Simulation summary

NbWMo2Te8 (niobium tungsten molybdenum telluride) [No. 25]; rev-vdW-DF2; density of states within about 0.4 eV of the Fermi energy 0.374 states/eV per atom
LiLuRhSb (lithium lutetium rhodium antimonide) [No. 216]; r²SCAN+rVV10; reciprocal of the direction-averaged inverse hole effective mass 0.242 m_0
fcc gold, (111)-plane biaxial strain: -1.5%; PET-OMAD-S (machine-learned potential); energy relative to the unstrained structure 3.164 meV per atom; average in-plane normal stress (+ tensile, − compressive) -2.165 GPa
Zn3S2Te [P63mc]; HSE06; formation energy from the elements -0.76 eV atom⁻¹
Zr3S2Te4 [No. 156]; BEEF-vdW; density of states within about 0.2 eV of the Fermi energy 0.207 states/eV per atom
intermetallic Ni2Ir4GaAl [No. 123]; MACE-MPA-0 (machine-learned potential); C44 121.5 GPa; Poisson's ratio (Hill) 0.385; longitudinal acoustic velocity (polycrystalline average) 4.767 km s⁻¹; S-wave velocity of the polycrystalline material 2.063 km s⁻¹; θD^el 292.7 K
intermetallic Mo3Mg [No. 223]; r2SCAN; formation energy from the elements 0.28 eV atom⁻¹
beta-oxygen, pressurized to 1.5 GPa; rev-vdW-DF2; magnetic moment per atom 1.00 μ_B/atom